DFT results

| Crystal | Symmetry | Case | Theory | Remark | Result |
|---|---|---|---|---|---|
| interstitial Nb in amorphous Ti42Si8N50 | - | seeded in the largest open-volume sites and relaxed, site-averaged | r²SCAN | not checked against measurements; a learned potential made the glass | solution energy with bulk niobium as the reference state -0.28 eV |
| an extra Ta atom in amorphous In2O3 | - | charge +5, Fermi level at mid-gap, mean over cells' lowest sites | PBEsol on r²SCAN geometries | not checked against measurements; a learned potential made the glass | solution energy with bulk tantalum as the reference state -9.54 eV; insertion energy relative to an isolated Ta atom -18.47 eV |
| Zr | P63/mmc | F trapped at a vacancy, F next to 5 Zr, including the vacancy's formation, F taken from F2 gas | PBEsol on rescaled r²SCAN geometries | not checked against measurements | dissolution energy neglecting zero-point vibrations -2.14 eV; solution energy with zero-point vibrational energy (ZPVE) evaluated at the r2SCAN level -2.12 eV |
| SnO2 glass | - | one He atom, guest in the most stable position of one cell, its centre 1.9 Å from the nearest atom of the empty glass, nearest guest–host pair He–O at 2.27 Å | r²SCAN on r²SCAN+rVV10 geometries | not checked against measurements; a learned potential made the glass | solution energy (relative to the free gas, negative if bound) 0.50 eV |
| added nickel atom in amorphous SiOₓ at x = 1.75 | - | charge state +3, E_F at midgap, averaged over the lowest-energy site of each cell | r²SCAN+rVV10 on r²SCAN geometries | not checked against measurements; the glass is a bond-switching model; charge or spin leaves the guest in some cells; an electronic state is unsure | solution energy with bulk nickel as the reference state 8.70 eV; insertion energy relative to an isolated Ni atom 3.85 eV |
| As2Se3 glass | - | one CO molecule, guest in the most stable position of one cell, its centre 3.26 Å from the nearest atom of the empty glass, nearest guest–host pair O–Se at 3.35 Å | PBE0-D3(BJ) on r²SCAN+rVV10 geometries | not checked against measurements; a learned potential made the glass | solution energy (relative to the free gas, negative if bound) -0.27 eV |
| Ta5N6 | P63/mcm, #193 | Pd-on-N substitution | optB86b-vdW on r²SCAN geometries | not checked against measurements | solution energy of Pd relative to bulk Pd and N2 3.72 eV |
| Mo3Al | Pm-3n | Nb on Mo's site, rich limits set by the pure elements or spontaneous vacancies, ignoring other compounds | PBEsol on r²SCAN geometries | not checked against measurements | solution energy of Nb under Mo-rich conditions, relative to bulk Nb -0.14 eV; solution energy of Nb under Al-rich conditions, relative to bulk Nb -0.46 eV |
| extra tungsten atom in CH2-bridged organosilicate glass (SiCOH) with a CH2 bridge fraction of 0.25 | - | charge state +2, E_F at midgap, averaged over the lowest-energy site of each cell | PBEsol on r²SCAN geometries | not checked against measurements; the glass is a bond-switching model | solution energy with bulk tungsten as the reference state 8.05 eV; insertion energy relative to an isolated W atom -1.10 eV |
| molybdenum monophosphide (MoP) | P-6m2, #187 | Be interstitial defect | RPBE on r²SCAN geometries | not checked against measurements | E_sol(Be) vs. bulk Be 1.23 eV |
| zirconium disilicide (ZrSi2) | Cmcm, #63 | Re-on-Si substitution, most stable of the symmetry-inequivalent sites | r²SCAN | not checked against measurements | defect formation energy of dissolved Re, chemical potentials fixed by bulk Re and bulk Si 2.15 eV |
| Al3O3N glass | - | one Kr atom, guest in the most stable position of one cell, its centre 2.11 Å from the nearest atom of the empty glass, nearest guest–host pair Kr–O at 2.55 Å | r²SCAN+rVV10 | not checked against measurements; a learned potential made the glass | solution energy (relative to the free gas, negative if bound) 2.80 eV; zero-point vibrational energy (ZPVE) correction to the solution energy 0.03 eV |
| interstitial Sn in amorphous TiO2 | - | charge state +4, E_F at midgap, averaged over the lowest-energy site of each cell | DD-PBE0 on r²SCAN geometries | not checked against measurements; a learned potential made the glass | insertion energy relative to an isolated Sn atom -6.34 eV |
| an extra Ag atom in amorphous La2O3 | - | charge +1, Fermi level at mid-gap, mean over cells' lowest sites | r²SCAN+rVV10 on r²SCAN geometries | not checked against measurements; a learned potential made the glass; the glass settled further in some cells | solution energy with bulk silver as the reference state 0.80 eV; insertion energy relative to an isolated Ag atom -2.37 eV |
| Ru2Al3 | I4/mmm | Mg on Al's site, the lowest of the inequivalent sites | r²SCAN | not checked against measurements | defect formation energy of dissolved Mg, chemical potentials fixed by bulk Mg and bulk Al 1.45 eV |
| tungsten silicide (WSi2) | I4/mmm, #139 | Ge interstitial defect | optB86b-vdW on r²SCAN geometries | not checked against measurements; may not be converged with the cell's size; it pushes an atom of Si off its site | E_sol(Ge) vs. bulk Ge 6.58 eV |
| an extra Rh atom in amorphous As2Se3 | - | charge 0, mean over cells' lowest sites | r²SCAN | not checked against measurements; a learned potential made the glass; the guest binds to a flaw of the glass in some cells | solution energy with bulk rhodium as the reference state -0.36 eV; insertion energy relative to an isolated Rh atom -5.77 eV |
| niobium subnitride (Nb2N) | P-31m, #162 | Na interstitial defect | optB86b-vdW on r²SCAN geometries | not checked against measurements | E_sol(Na) vs. bulk Na 7.50 eV |
| RuTi | Pm-3m | Ag on Ru's site | r²SCAN | not checked against measurements | defect formation energy of dissolved Ag, chemical potentials fixed by bulk Ag and bulk Ru 2.72 eV |
| an extra Sb atom in amorphous Mo2C | - | relaxed from the largest voids, mean over sites | RPBE on r²SCAN geometries | not checked against measurements; a learned potential made the glass | solution energy with bulk antimony as the reference state 1.74 eV |
| trimolybdenum silicide (Mo3Si) | Pm-3n, #223 | Ru-on-Si substitution | RPBE on r²SCAN geometries | not checked against measurements | defect formation energy of dissolved Ru, chemical potentials fixed by bulk Ru and bulk Si 1.67 eV |
| titanium trialuminide (TiAl3) | I4/mmm, #139 | Re-on-Ti substitution, element-rich limits at μ_i = μ_i(pure element) or where a vacancy formation energy reaches zero, other compounds neglected | PBEsol on r²SCAN geometries | not checked against measurements | solution energy of Re under Ti-rich conditions, relative to bulk Re 0.60 eV; solution energy of Re under Al-rich conditions, relative to bulk Re -1.01 eV |
| boron-doped amorphous silica (4 B per 15 Si, Si30B8O72 supercell) | - | one triplet O2 molecule, site of lowest insertion energy in one supercell, nearest atom of the unperturbed glass 3.38 Å from its center, tightest contact O–O 3.15 Å | r²SCAN on r²SCAN+rVV10 geometries | not checked against measurements; the glass is a bond-switching model; the search can miss sites where the gas takes an electron or reacts | solution energy (relative to the free gas, negative if bound) -0.11 eV |
| iridium monosilicide (IrSi) | Pnma, #62 | V_Si–He complex, He coordinated by 6 Ir and 2 Si, vacancy formation energy included, He referenced to He gas and removed Si to elemental Si | r²SCAN | not checked against measurements | dissolution energy neglecting zero-point vibrations 5.03 eV; ZPE-corrected solution energy 5.10 eV |